Calculated properties

Within HSE06+D3(BJ), ZrTi2SnS8 (P2/m) (+1.5% biaxial strain in the (001) plane) is found to have a theoretical band gap of 0.61 eV.